First-principles data

Formula & System & Theory & Remark & Result \\
\hline
amorphous InGaZnO4 of low density (5.24 g/cm³) & In atom (bonded to 5 O; 3.45 Å from the defect) at interstitial H (charge -1; as H on metal; nearest metals Ga at 1.6 Å, Zn at 3.1 Å, Zn at 3.2 Å, Ga at 3.2 Å and Zn at 3.3 Å) & LAK on r2SCAN geometries & such values missed their lab check, which had only other elements; a learned potential made the glass; usually not the lowest form at this charge & quadrupole coupling C_Q of ¹¹⁵In 236 MHz \\
Ru vacancy on the Ru/Si-terminated (211) surface of CsCl-type RuSi & bulk-terminated surface & RPBE & not checked against measurements; this ideal face wouldn't be stable in equilibrium & effective formation energy (against the bulk, stoichiometric crystal at 300 °C) -0.46 eV \\